First-principles data

Q: What does r²SCAN give for CoNi₃Pd₂ [P3m1]?
A: The density of states within about 0.2 eV of the Fermi energy is 1.006 states/eV per atom, the spin polarization near E_F is -65.73 % and the maximum site-projected spin moment is 1.969 μB.